{"compound": "MnPt2Zn", "space_group": "#123", "method": "r2SCAN", "formation energy [eV per atom]": -0.68}
{"compound": "Hf2VN3", "space_group": "#12", "method": "r2SCAN", "formation energy [eV per atom]": -1.71}
{"compound": "CdIBr", "space_group": "R-3", "method": "PBE", "formation energy [eV per atom]": -0.75}
{"compound": "AuIrF8", "space_group": "#113", "method": "PBE", "formation energy [eV per atom]": -1.31}
{"compound": "LaMn2Ni3", "space_group": "#51", "method": "r2SCAN", "formation energy [eV per atom]": -0.22}
{"compound": "EuO(OH)", "space_group": "#166", "method": "PBE", "formation energy [eV per atom]": -2.17}
{"compound": "antiperovskite La3SnN", "method": "PBE", "formation energy [eV per atom]": -0.99}
{"compound": "CaRh3SiB", "space_group": "#187", "method": "r2SCAN", "formation energy [eV per atom]": -0.74}
{"compound": "Li4Rh2Cd3Sn", "space_group": "R3m", "method": "r2SCAN+rVV10", "formation energy [eV per atom]": -0.30}
{"compound": "LiNiF4", "space_group": "#35", "method": "r2SCAN+U", "formation energy [eV per atom]": -2.32}
{"compound": "Ba3Nd2O6", "space_group": "#148", "method": "r2SCAN", "formation energy [eV per atom]": -2.73}
{"compound": "HfMoO4(TeO3)", "space_group": "#146", "method": "r2SCAN", "formation energy [eV per atom]": -2.30}
{"compound": "CuHgSeI", "space_group": "#10", "method": "HSE06+D3", "formation energy [eV per atom]": -0.27}
{"compound": "NbVO5", "space_group": "#2", "method": "r2SCAN", "formation energy [eV per atom]": -2.65}
{"compound": "CsBaBr3", "space_group": "#63", "method": "HSEsol", "formation energy [eV per atom]": -2.23}
{"compound": "LiLuTe2", "space_group": "#164", "method": "r2SCAN+rVV10", "formation energy [eV per atom]": -1.46}